First-principles data

Sc₃As₂S (space group Immm, No. 71) by DFT (r2SCAN) => r2SCAN resistivity of a square wire of width 8 nm at room temperature, including any spin-orbit correction 30.1 uOhm cm, electron momentum relaxation time at room temperature (Drude model) 16.2 fs, r2SCAN Ziman electron-phonon resistivity at 77 K, SOC-corrected where applicable 1.63 uOhm cm, Drude plasma frequency calculated with r2SCAN 4.25 eV, phonon-limited TCR at room temperature (r2SCAN, including any SOC correction) 0.389 % per K, resistivity anisotropy ρ_max/ρ_min (r2SCAN, with any spin-orbit correction) 1.05
Ca₂ScO₃ (space group Immm, No. 71) by DFT (r2SCAN) => r2SCAN resistivity of a square wire of width 8 nm at room temperature, including any spin-orbit correction 38.5 uOhm cm, electron momentum relaxation time at room temperature (Drude model) 11.5 fs, r2SCAN Ziman electron-phonon resistivity at 77 K, SOC-corrected where applicable 1.28 uOhm cm, Drude plasma frequency calculated with r2SCAN 4.23 eV, phonon-limited TCR at room temperature (r2SCAN, including any SOC correction) 0.442 % per K, resistivity anisotropy ρ_max/ρ_min (r2SCAN, with any spin-orbit correction) 1.17
ScTcGe (space group P6̄2m, No. 189), spin-orbit: if heavy by DFT (r2SCAN) => r2SCAN resistivity of a square wire of width 8 nm at room temperature, including any spin-orbit correction 163.0 uOhm cm
Zr₂Si (space group I4/mcm, No. 140) by DFT (r2SCAN) => r2SCAN resistivity of a square wire of width 8 nm at room temperature, including any spin-orbit correction 20.0 uOhm cm, τ_Drude (300 K, r2SCAN, SOC-corrected where applicable) 19.1 fs, r2SCAN Ziman electron-phonon resistivity at 77 K, SOC-corrected where applicable 2.44 uOhm cm, plasma frequency ωp (r²SCAN, with any spin-orbit correction) 3.54 eV, phonon-limited TCR at room temperature (r2SCAN, including any SOC correction) 0.380 % per K, resistivity anisotropy ρ_max/ρ_min (r2SCAN, with any spin-orbit correction) 2.61
LaPd (space group Cmcm, No. 63) by DFT (r2SCAN) => r2SCAN resistivity of a square wire of width 8 nm at room temperature, including any spin-orbit correction 26.5 uOhm cm, τ_Drude (300 K, r2SCAN, SOC-corrected where applicable) 9.2 fs, r2SCAN Ziman electron-phonon resistivity at 77 K, SOC-corrected where applicable 5.05 uOhm cm, plasma frequency ωp (r²SCAN, with any spin-orbit correction) 4.84 eV, phonon-limited TCR at room temperature (r2SCAN, including any SOC correction) 0.340 % per K, electrical resistivity anisotropy ratio (max/min) 1.76
cubic perovskite BaNbO3 (space group Pm-3m) by DFT (r2SCAN) => r2SCAN resistivity of a square wire of width 8 nm at room temperature, including any spin-orbit correction 20.6 uOhm cm, electron momentum relaxation time at room temperature (Drude model) 22.6 fs, r2SCAN Ziman electron-phonon resistivity at 77 K, SOC-corrected where applicable 0.51 uOhm cm, Drude plasma frequency calculated with r2SCAN 4.67 eV, phonon-limited TCR at room temperature (r2SCAN, including any SOC correction) 0.504 % per K, resistivity anisotropy ρ_max/ρ_min (r2SCAN, with any spin-orbit correction) 1.00
GaTi3N4 (space group Pm-3m) by DFT (r2SCAN) => r2SCAN resistivity of a square wire of width 8 nm at room temperature, including any spin-orbit correction 35.2 uOhm cm, τ_Drude (300 K, r2SCAN, SOC-corrected where applicable) 4.1 fs, r2SCAN Ziman electron-phonon resistivity at 77 K, SOC-corrected where applicable 3.49 uOhm cm, plasma frequency ωp (r²SCAN, with any spin-orbit correction) 6.38 eV, temperature coefficient of resistivity (TCR) due to electron-phonon scattering at room temperature 0.400 % per K, resistivity anisotropy ρ_max/ρ_min (r2SCAN, with any spin-orbit correction) 1.00
Sc₅Ge₃ (space group P6₃/mcm, No. 193) by DFT (r2SCAN) => r2SCAN resistivity of a square wire of width 8 nm at room temperature, including any spin-orbit correction 111.2 uOhm cm, electron momentum relaxation time at room temperature (Drude model) 19.4 fs, r2SCAN Ziman electron-phonon resistivity at 77 K, SOC-corrected where applicable 11.21 uOhm cm, Drude plasma frequency calculated with r2SCAN 1.71 eV, phonon-limited TCR at room temperature (r2SCAN, including any SOC correction) 0.376 % per K, resistivity anisotropy ρ_max/ρ_min (r2SCAN, with any spin-orbit correction) 1.03
Nb9Mo7 (space group Pm-3m) by DFT (r2SCAN) => r2SCAN resistivity of a square wire of width 8 nm at room temperature, including any spin-orbit correction 15.2 uOhm cm, τ_Drude (300 K, r2SCAN, SOC-corrected where applicable) 13.7 fs, r2SCAN Ziman electron-phonon resistivity at 77 K, SOC-corrected where applicable 0.71 uOhm cm, plasma frequency ωp (r²SCAN, with any spin-orbit correction) 7.93 eV, phonon-limited TCR at room temperature (r2SCAN, including any SOC correction) 0.374 % per K, electrical resistivity anisotropy ratio (max/min) 1.00
Ag₈Al (space group I4/mmm, No. 139) by DFT (r2SCAN) => r2SCAN resistivity of a square wire of width 8 nm at room temperature, including any spin-orbit correction 13.0 uOhm cm, τ_Drude (300 K, r2SCAN, SOC-corrected where applicable) 17.6 fs, r2SCAN Ziman electron-phonon resistivity at 77 K, SOC-corrected where applicable 0.83 uOhm cm, plasma frequency ωp (r²SCAN, with any spin-orbit correction) 7.85 eV, phonon-limited TCR at room temperature (r2SCAN, including any SOC correction) 0.352 % per K, resistivity anisotropy ρ_max/ρ_min (r2SCAN, with any spin-orbit correction) 1.17
Sr₂PdGa₃ (space group P6/mmm, No. 191), spin-orbit: if heavy by DFT (r2SCAN) => r2SCAN resistivity of a square wire of width 8 nm at room temperature, including any spin-orbit correction 53.2 uOhm cm
Ti₃GeN (space group Cmcm, No. 63) by DFT (r2SCAN) => r2SCAN resistivity of a square wire of width 8 nm at room temperature, including any spin-orbit correction 22.8 uOhm cm, τ_Drude (300 K, r2SCAN, SOC-corrected where applicable) 15.1 fs, r2SCAN Ziman electron-phonon resistivity at 77 K, SOC-corrected where applicable 2.59 uOhm cm, plasma frequency ωp (r²SCAN, with any spin-orbit correction) 3.26 eV, phonon-limited TCR at room temperature (r2SCAN, including any SOC correction) 0.415 % per K, resistivity anisotropy ρ_max/ρ_min (r2SCAN, with any spin-orbit correction) 4.24
Zr₃SiN (space group Cmcm, No. 63) by DFT (r2SCAN) => r2SCAN resistivity of a square wire of width 8 nm at room temperature, including any spin-orbit correction 26.7 uOhm cm, τ_Drude (300 K, r2SCAN, SOC-corrected where applicable) 13.8 fs, r2SCAN Ziman electron-phonon resistivity at 77 K, SOC-corrected where applicable 3.17 uOhm cm, Drude plasma frequency calculated with r2SCAN 3.32 eV, phonon-limited TCR at room temperature (r2SCAN, including any SOC correction) 0.406 % per K, resistivity anisotropy ρ_max/ρ_min (r2SCAN, with any spin-orbit correction) 3.73
MgPd2 (space group Pnma) by DFT (r2SCAN) => r2SCAN resistivity of a square wire of width 8 nm at room temperature, including any spin-orbit correction 14.7 uOhm cm, τ_Drude (300 K, r2SCAN, SOC-corrected where applicable) 46.0 fs, r2SCAN Ziman electron-phonon resistivity at 77 K, SOC-corrected where applicable 0.86 uOhm cm, Drude plasma frequency calculated with r2SCAN 4.66 eV, phonon-limited TCR at room temperature (r2SCAN, including any SOC correction) 0.357 % per K, resistivity anisotropy ρ_max/ρ_min (r2SCAN, with any spin-orbit correction) 1.79
Ti6O (space group P-31c) by DFT (r2SCAN) => r2SCAN resistivity of a square wire of width 8 nm at room temperature, including any spin-orbit correction 118.5 uOhm cm, τ_Drude (300 K, r2SCAN, SOC-corrected where applicable) 10.9 fs, r2SCAN Ziman electron-phonon resistivity at 77 K, SOC-corrected where applicable 12.99 uOhm cm, plasma frequency ωp (r²SCAN, with any spin-orbit correction) 2.17 eV, phonon-limited TCR at room temperature (r2SCAN, including any SOC correction) 0.375 % per K, resistivity anisotropy ρ_max/ρ_min (r2SCAN, with any spin-orbit correction) 1.12
MgNi₅As₂ (space group Immm, No. 71) by DFT (r2SCAN) => r2SCAN resistivity of a square wire of width 8 nm at room temperature, including any spin-orbit correction 52.8 uOhm cm, electron momentum relaxation time at room temperature (Drude model) 14.19 fs, r2SCAN Ziman electron-phonon resistivity at 77 K, SOC-corrected where applicable 6.69 uOhm cm, Drude plasma frequency calculated with r2SCAN 2.96 eV, phonon-limited TCR at room temperature (r2SCAN, including any SOC correction) 0.359 % per K, resistivity anisotropy ρ_max/ρ_min (r2SCAN, with any spin-orbit correction) 1.38